According to DFT-LDA, a (11-20)-oriented surface of BaNi2Ge (R-3m) (8.2-Å-thick slab) has a computed bandgap energy of 0.00 eV.